First-principles data

Compound  Symmetry  System  Method  Remark  Result
VCsS2O8  P-3  -  DFT (r2SCAN)  -  highest spin magnetic moment among all atomic sites 1.673 μ_B
orthorhombic beryllium silicon nitride  Pna2_1  As-for-Si substitution, 1 in 8  DFT (r2SCAN)  -  net μ_spin per cell 1 μ_B; highest spin magnetic moment among all atomic sites 0.227 μ_B
In3Sc4YN8  C2/m  neutral N vacancy defect (next to 2 In, 2 Sc and 2 Y), 32-atom cell, from the pure elements  DFT-PBEsol  -  E_form 2.38 eV
Sc2Sb  P4/nmm  (101) face, 3.7 Å film  DFT-PBEsol  -  surface energy σ 1.54 J m-2
PrCrO4 (praseodymium chromate(V))  I4_1/amd  -  DFT (r2SCAN)  doubtful: the run may have ended in a false, metastable or unconverged electronic or spin state  near-Fermi-level density of states (DOS, window half-width ≈ 0.4 eV) 1.123 states/eV per atom
Al4Sc5La  P4/mmm  (101) face, 13.2 Å film  hybrid DFT (HSE06)  -  near-Fermi-level density of states (DOS, window half-width ≈ 0.2 eV) 0.606 states/eV per atom
MgK2H4  I4/mmm  (001) face, 13.4 Å film  SevenNet-l3i5 (machine-learned potential)  -  surface energy σ 0.13 J m-2
SrRu2O6  P-31m  In substituting for Ru, 16.7% In  PBEsol+DMFT  -  max. long-lived d moment (PM state) 1.367 μ_B; largest instantaneous d-shell magnetic moment 2.081 μ_B
Al2Pd3Ca  P6/mmm  -  DFT-PBEsol  -  elastic tensor component C44 58.26 GPa; ν_H 0.282; aggregate compressional wave velocity V_P 5.494 km/s; transverse sound velocity v_t of the polycrystalline aggregate 3.025 km/s; θ_D^el 387.0 K
NbTaLi6O8  P-1  -  DFT-PBEsol  doubtful: the cell and its end members may not have kept one structure  ΔE_mix vs. C2/m Li3TaO4 and C2/m Li3NbO4 0.097 meV/atom
monoclinic tungsten diphosphide  -  Sn-for-W substitution, 1 in 12  PET-MAD-S 1.6 (machine-learned potential)  -  ΔE_sub 3.31 eV
face-centered tetragonal indium  -  substitutional vanadium, 1 in 32  r²SCAN+D3(BJ)-ATM  -  near-Fermi-level density of states (DOS, window half-width ≈ 0.4 eV) 0.445 states/eV per atom; spin polarization near E_F 7.25 %; net μ_spin per cell 3.142 μ_B; highest spin magnetic moment among all atomic sites 3.133 μ_B